When Be on B's site next to Si on B's site in h-BN (space group P63/mmc) (at the measured lattice, charge -1, spin 1/2, about C1 symmetry, nucleus: N with 2 B at 1.41 to 1.44 Å and 1 Si at 1.70 Å, 1.7 Å from the atom with the most spin) is calculated with r²SCAN on HSE06 geometries (remark: this charge is never the stable one), the quadrupole coupling eQVzz/h of ¹⁴N is -0.97 MHz and the net spin on the atom (in its Voronoi cell) is 0.056 electrons.
We ran r²SCAN on HSE06 geometries on arsenic at the nitrogen position neighboring manganese at the gallium position in wurtzite gallium(III) nitride (space group P63mc, No. 186) (charge 0, spin 2, about C3v symmetry, nucleus: N with 3 Ga at 1.92 to 1.93 Å and 1 Mn at 1.99 Å, 1.99 Å from the atom with the most spin, mean of 3 alike) and found that its quadrupole coupling eQVzz/h of ¹⁴N is -1.15 MHz and its net spin on the atom (in its Voronoi cell) is 0.064 electrons.
When gallium at the aluminum position neighboring an aluminum vacancy in w-aluminum nitride (charge -2, spin 1/2, about Cs symmetry, nucleus: N with 3 Al at 1.79 to 1.80 Å, 3.49 Å from the atom with the most spin) is calculated with HSE06, the quadrupole coupling eQVzz/h of ¹⁴N is -0.43 MHz, the field-gradient asymmetry η is 0.07, the net spin on the atom (in its Voronoi cell) is 0.020 electrons, the net s spin on the atom (in its PAW sphere) is 0.001 electrons and the net p spin on the atom (in its PAW sphere) is 0.015 electrons.
We ran r²SCAN on HSE06 geometries on Mg on Si's site next to P on Si's site in beta-Si3N4 (space group P63/m) (charge +1, spin 1, about C1 symmetry, nucleus: N with 2 Si at 1.72 to 1.74 Å and 1 Mg at 1.98 Å, 3.17 Å from the atom with the most spin) and found that its quadrupole coupling eQVzz/h of ¹⁴N is 3.06 MHz and its net spin on the atom (in its Voronoi cell) is 0.509 electrons.
We ran r²SCAN on HSE06 geometries on B on Si's site next to B on Si's site in Si2N2O (space group Cmc21) (charge -1, spin 1/2, about C1 symmetry, nucleus: N with 1 B at 1.59 Å and 2 Si at 1.71 to 1.73 Å, 2.64 Å from the atom with the most spin) and found that its quadrupole coupling eQVzz/h of ¹⁴N is -2.38 MHz and its net spin on the atom (in its Voronoi cell) is 0.041 electrons.